Calculated properties

| crystal | system | theory | remark | result |
|---|---|---|---|---|
| free-standing (112) slab of tetragonal (P42/nmc) Hf<sub>0.5</sub>Zr<sub>0.5</sub>O<sub>2</sub> with 8 cation layers | planes indexed in a 3.6 × 3.6 × 5.2 Å lattice, alternating hafnium and zirconium planes, NH replacing oxygen at 3 site(s) per 37 Å² on each face | r²SCAN+rVV10 | not checked against measurements | γ<sub>surf</sub> (mean of both faces, relative to the crystal and free NH3 and H2O at 0 K) 3.09 J/m²; ΔE vs. bulk m-phase (P21/c) and free NH<sub>3</sub> and H<sub>2</sub>O at 0 K 979.5 meV per cation; energy of the parent bulk crystal relative to the bulk monoclinic (P21/c) phase 94.9 meV per cation |
| freestanding ZrO<sub>2</sub> membrane with (101) faces and 3 cation layers, derived from the monoclinic P21/c polymorph | uncovered surfaces | PBEsol on r²SCAN+rVV10 geometries | not checked against measurements; it may have no barrier to the lower form; only metastable | γ<sub>surf</sub> (mean of both faces) 1.82 J/m²; E<sub>rel</sub> (reference: bulk monoclinic P21/c) 1576.1 meV per cation; absolute electrostatic potential energy difference between the vacuum regions on either side of the slab 0.01 eV |
| free-standing (100) slab of tetragonal (P42/nmc) HfO<sub>2</sub> with 8 cation layers | indexed with a = 3.6 Å, b = 3.6 Å, c = 5.2 Å, coverage of 1 H<sub>2</sub>O per 37 Å² on each surface | r²SCAN+rVV10 | this method missed its lab check; it may have no barrier to the lower form; only metastable | γ<sub>surf</sub> (mean of both faces, relative to the crystal and free H2O at 0 K) 0.94 J/m² |